{"compound": "nickel metasilicate", "space_group": "R-3, No. 148", "system": "with the lattice vectors of NiGeO3", "method": "r2SCAN", "average nearest-neighbor distance [Å]": 1.872, "⟨dNN⟩ (Si site, 6-fold coordination) [Å]": 1.843}
{"compound": "ordered Cd0.125Zn0.875Se0.25Te0.75", "space_group": "Pmm2, No. 25", "system": "under biaxial strain of +1.6% in the (010) plane, other dimensions fixed", "method": "r2SCAN", "average nearest-neighbor distance [Å]": 2.621, "shortest bond length from Cd to its first coordination sphere [Å]": 2.808, "longest center-to-vertex distance in the Cd coordination polyhedron [Å]": 2.809}
{"compound": "V5In", "space_group": "Cmmm", "system": "on the lattice of V5Al", "method": "r2SCAN", "average nearest-neighbor distance [Å]": 2.477, "⟨dNN⟩ (In site, 14-fold coordination) [Å]": 2.820}
{"compound": "hexagonal perovskite barium nickelate", "system": "under biaxial strain of +3% in the (0001) plane, other dimensions fixed", "method": "r2SCAN", "average nearest-neighbor distance [Å]": 2.084, "shortest bond length from Ba to its first coordination sphere [Å]": 2.919, "longest center-to-vertex distance in the Ba coordination polyhedron [Å]": 3.062}
{"compound": "Au6LiAg", "space_group": "Cmmm", "system": "+1.5% uniaxial strain along [010], other dimensions held", "method": "r2SCAN", "average nearest-neighbor distance [Å]": 2.847, "shortest bond length from Ag to its first coordination sphere [Å]": 2.862, "longest center-to-vertex distance in the Ag coordination polyhedron [Å]": 2.928}
{"compound": "LiHg2BSe4", "space_group": "I-4, No. 82", "system": "under biaxial strain of +3% in the (001) plane, other dimensions fixed", "method": "r2SCAN", "average nearest-neighbor distance [Å]": 2.319, "shortest bond length from Li to its first coordination sphere [Å]": 2.571, "longest center-to-vertex distance in the Li coordination polyhedron [Å]": 2.571}
{"compound": "Hg6ZnS2Se5", "space_group": "R3m, No. 160", "system": "with the lattice vectors of Cd6ZnS2Se5", "method": "r2SCAN", "average nearest-neighbor distance [Å]": 2.561, "⟨dNN⟩ (Hg site, 4-fold coordination) [Å]": 2.614}
{"compound": "In6PSb5", "space_group": "C222, No. 21", "system": "+4.5% shear, axes [100] and [010]", "method": "r2SCAN", "average nearest-neighbor distance [Å]": 2.728, "shortest bond length from P to its first coordination sphere [Å]": 2.601, "longest center-to-vertex distance in the P coordination polyhedron [Å]": 2.626}